First-principles data

formula; space group; theory; calculated direct QP gap (G₀W₀+SOC) [eV]; calculated Eg,dir − Eg (G0W0+SOC) [eV]
Hg1 Ir2 S5; C2/m; G0W0 from r2SCAN (with r2SCAN's spin-orbit coupling added); 0.76; 0.00
Ca4 Si1 Te2; I4̄2d; G0W0 from r2SCAN (with r2SCAN's spin-orbit coupling added); 2.07; 0.26
As2 Be2 Ca3 S2; R3̄m; G0W0 from r2SCAN (with r2SCAN's spin-orbit coupling added); 3.26; 1.23
Al1 C2 Ga1 N2 Si2; Pm; G0W0 from r2SCAN (with r2SCAN's spin-orbit coupling added); 4.63; 0.46
Sn2TeI2; R-3m; G0W0 from r2SCAN (with r2SCAN's spin-orbit coupling added); 1.22; 0.00
As4 Hg1 Mg1 Sn2; I4̄; G0W0 from r2SCAN (with r2SCAN's spin-orbit coupling added); 0.31; 0.00
As7Cl3; P-3; G0W0 from r2SCAN (with r2SCAN's spin-orbit coupling added); 1.89; 0.43